r2SCAN+rVV10 run on W2HfMoS4Se4 (Pm, No. 6) (remark: doubtful: it includes the strain energy of another functional's geometry) finished: mixing enthalpy with respect to Pm WMoS2Se2 and Pm WHfS2Se2 = -2.069 meV/atom